Computed values

* α-cristobalite SiO2(101) with 4.9 Q3 silanols (single Si-OH) per nm², reaction O-Si(OEt)3* + H2O → O-Si(OH)(OEt)2* + EtOH (co-reactant's ligand exchange; following O-H* + Si(OEt)4 → O-Si(OEt)3* + EtOH; the grafted Si is bonded to one O of the surface), A = 1.63 nm² per surface cell: r2SCAN+rVV10 (remark: the saddle covers only part of the step) lower bound on the imaginary frequency of the transition state 668 cm^-1
* Si0.5Ge0.5(100)-(2×1), with one Cl on each dimer atom, etch step (*Ge)(*Si)GeCl2 + Cl2(g) → (*Si)GeCl3 + *GeCl (Cl2 breaking the Ge-Ge back bond; once the site has reacted with 1 Cl2), at the Ge that starts bonded to Cl at 2.18, Cl at 2.27, Si at 2.44 and Ge at 2.52 Å, whose 2.52 Å bond breaks, 1.22 nm² cell: r2SCAN+rVV10 (remark: includes the strain of a crowded layer; one random arrangement of the alloy; so low a frequency is only rough) lower bound on the imaginary frequency of the transition state 34 cm^-1
* AlN(0001) face with θ_OH = 3/4 and θ_H2O = 1/4 on the topmost Al sites, etch step *Al + *OH + HF(g) + NH3(g) → *Al-F + H2O(g) + NH3(g) (HF turning OH into H2O, with NH3 as the proton's relay), simulation cell of 1.00 nm²: r2SCAN+rVV10 (remark: other bonds change too; the polar slab has an unscreened field; the saddle covers only a later part of the step; the surface is metastable, as it has a lower form; so low a frequency is only rough) lower bound on the imaginary frequency of the transition state 135 cm^-1
* Ge(111) surface with H termination, reaction Ge2H6(g) + H* → GeH3* + GeH4(g) (exchange with a surface group; the molecule's Ge atom gives one of its own H atoms to the leaving group, and takes the surface's) at a surface Ge atom, A = 1.25 nm² per surface cell: r2SCAN+rVV10 (remark: the saddle covers only part of the step) lower bound on the imaginary frequency of the transition state 278 cm^-1
* Si(100)-(2×1), with one OH and one H on each dimer, and every OH on the same side of the row, reaction O-H* + AlCl3 → O-AlCl2* + HCl (first ligand exchange), 1.18 nm² cell: r2SCAN+rVV10 (remark: so low a frequency is only rough) lower bound on the imaginary frequency of the transition state 156 cm^-1
* β-Si3N4(0001) with 6.0 surface NH2 and 6.0 surface NH species per square nanometre, reaction N-H* + N-SiH2(NEt2)* → (N)2SiH2* + HNEt2 (later ligand exchange; following N-H* + SiH2(NEt2)2 → N-SiH2(NEt2)* + HNEt2; the grafted Si is bonded to one NH of the surface), A = 1.50 nm² per surface cell: r2SCAN+rVV10 lower bound on the imaginary frequency of the transition state 63 cm^-1
* bare amorphous InGaZnO4, reaction AlCl3 → AlCl2* + Cl* (dissociative adsorption), 1.16 nm² cell: r2SCAN+rVV10 (remark: one patch of a glass that a learned potential made; so low a frequency is only rough) lower bound on the imaginary frequency of the transition state 53 cm^-1
* clean InP(110) surface, reaction Si2H6(g) → SiH3* + SiH3* (dissociative adsorption; SiH3 goes to the In atom and SiH3 to the P atom) at two top atoms that surface each other across a trough (bare In and bare P), in-plane supercell area of 1.47 nm²: r2SCAN+rVV10 (remark: so low a frequency is only rough) lower bound on the imaginary frequency of the transition state 143 cm^-1
* OH-terminated amorphous TiO2 (4.1 OH nm⁻²), reaction Ru(C6H6)(chd) → Ru(C6H6)* + chd (Ru(C6H6)(chd) = (benzene)(1,3-cyclohexadiene)ruthenium), A = 1.46 nm² per cell: r2SCAN+rVV10 (remark: its electronic state is in doubt; one patch of a glass that a learned potential made) lower bound on the imaginary frequency of the transition state 63 cm^-1
* pristine Co(0001), reaction C6H6N* + H2 → aniline + H* at a full inhibitor layer of aniline (bound by aniline → C6H6N* + ½ H2; 2.0 per nm²), A = 1.47 nm² per cell: r2SCAN+rVV10 lower bound on the imaginary frequency of the transition state 891 cm^-1, ZPE(TS) − ZPE(separated reactants) 0.09 eV
* hydroxylated monoclinic ZrO2(-111), with 2.3 terminal OH, 2.3 bridging OH and 2.3 H2O per nm², reaction O-H* + HfCl4 → O-HfCl3* + HCl (first ligand exchange), 1.33 nm² cell: r2SCAN+rVV10 (remark: so low a frequency is only rough) lower bound on the imaginary frequency of the transition state 64 cm^-1